According to RPBE//rev-vdW-DF2, the reaction of adsorbed Zn(C2H5) with adsorbed H to form adsorbed Zn and adsorbed C2H6 on W(110) (remark: a lower path, on which other bonds change too, may exist) has an activation barrier with respect to the separately adsorbed reactants of 1.73 eV.

At the r²SCAN+rVV10//rev-vdW-DF2 level, the reaction Rh(CH2CHCHCH2)(Cp)* + O* → Rh(CH2CHCCH2)(Cp)* + OH* on Rh(111) (remark: the same calculation in rev-vdW-DF2 missed its lab check; the slab's lower magnetic state isn't used) shows an activation barrier with respect to the separately adsorbed reactants of 1.71 eV.

At the rev-vdW-DF2 level, RhF2* + H* → RhF* + HF* on RhAl(110) (Al/Rh termination) (remark: this method missed its lab check; only an estimate, as no saddle converged; further bonds break past the saddle) shows an activation barrier with respect to the separately adsorbed reactants of 1.45 eV.

At the r²SCAN+rVV10//rev-vdW-DF2 level, *MoF5 + *SiI3 → *MoF4 + *SiFI3 on Si-terminated Mo3Si(110) (remark: the same calculation in rev-vdW-DF2 missed its lab check) shows an activation barrier with respect to the separately adsorbed reactants of 1.22 eV.

According to r²SCAN+rVV10//rev-vdW-DF2, the surface reaction CHCHCCHCHO(ads) + O(ads) → CHCHCCHCO(ads) + OH(ads) on Cu(111) (remark: the same calculation in rev-vdW-DF2 missed its lab check) has an activation barrier with respect to the separately adsorbed reactants of 1.23 eV.

At the optB88-vdW//rev-vdW-DF2 level, the reaction Mo(C6H6)* + O* → Mo(cyclo[CCHCHCHCHCH])* + OH* on Mo(110) (remark: the same calculation in rev-vdW-DF2 missed its lab check) shows an activation barrier with respect to the separately adsorbed reactants of 1.59 eV.

According to optB88-vdW//rev-vdW-DF2, the reaction Ru(dmbd)(CO)3* + O* → Ru(CH3C(CH)C(CH2)CH3)(CO)3* + OH* on Ru(0001) (dmbd: 2,3-dimethylbutadiene) (remark: the same calculation in rev-vdW-DF2 missed its lab check; a ligand is bound by another atom than usual) has an activation barrier with respect to the separately adsorbed reactants of 1.98 eV.

At the RPBE//rev-vdW-DF2 level, the step Ta(C2H5)Br4* + H* → TaBr4* + C2H6* on Al3Ta(110) with Al termination (remark: a lower minimum lies just before the saddle) shows an activation barrier with respect to the separately adsorbed reactants of 0.38 eV.

At the RPBE//rev-vdW-DF2 level, adsorbed MoCl5 + adsorbed H → adsorbed MoCl4 + adsorbed HCl on Si-terminated tetragonal MoSi2(112) (remark: only an estimate, as no saddle converged) shows an activation barrier with respect to the separately adsorbed reactants of 1.77 eV.

According to rev-vdW-DF2, the reaction Ir(EtCp)(cod)* + O* → Ir(cyclo[C(CHCH3)CHCHCHCH])(cod)* + OH* on Ir(111) (cod: 1,5-cyclooctadiene) (remark: this method missed its lab check) has an activation barrier with respect to the separately adsorbed reactants of 1.28 eV.

At the optB88-vdW//rev-vdW-DF2 level, the reaction H2* + F* → HF* + H* on Al-terminated γ-TiAl(110) (remark: the same calculation in rev-vdW-DF2 missed its lab check; only an estimate, as no saddle converged) shows an activation barrier with respect to the separately adsorbed reactants of 1.33 eV.

At the r²SCAN+rVV10//rev-vdW-DF2 level, the reaction Al(CH3CH(CH2)CH3)3Cl* + Ni(tmeda)Cl* → Ni(CH3CH(CH2)CH3)(tmeda)Cl* + Al(CH3CH(CH2)CH3)2Cl* on Al/Ni-terminated NiAl(110) (tmeda: tetramethylethylenediamine) (remark: the same calculation in rev-vdW-DF2 missed its lab check; only an estimate, as no saddle converged; further bonds break past the saddle) shows an activation barrier with respect to the separately adsorbed reactants of 2.21 eV.

According to optB88-vdW//rev-vdW-DF2, the surface reaction Mo(NH)F6(ads) + H(ads) → Mo(NH)F5(ads) + HF(ads) on Mo/N-terminated β-Mo2N(001) (remark: the same calculation in rev-vdW-DF2 missed its lab check; only an estimate, as no saddle converged) has an activation barrier with respect to the separately adsorbed reactants of 1.15 eV.

At the optB88-vdW//rev-vdW-DF2 level, the reaction CHCHCHCHC* + O* → CHCCHCHC* + OH* on Ni(111) (remark: the same calculation in rev-vdW-DF2 missed its lab check; a much lower path may exist) shows an activation barrier with respect to the separately adsorbed reactants of 1.48 eV.

At the rev-vdW-DF2 level, the reaction CH2CN* + O* → CHCN* + OH* on Co(0001) (remark: this method missed its lab check) shows an activation barrier with respect to the separately adsorbed reactants of 1.21 eV.

At the rev-vdW-DF2 level, Ta(NH)F4_ad + H_ad → Ta(NH)F3_ad + HF_ad on TaN(10-11) (ε phase, N-terminated) (remark: this method missed its lab check; only an estimate, as no saddle converged; a reactant or product has no intact minimum) shows an activation barrier with respect to the separately adsorbed reactants of 2.53 eV.